r2SCAN meta-GGA gives interstitial H in Mg5Hg3 (space group P63/mcm) a binding energy (BE) of one additional H atom of -0.07 eV, a change in cell volume induced by one extra hydrogen atom of 3.1 Å³ and a net cell magnetic moment change ΔM for one added H atom of 0.00 Bohr magnetons.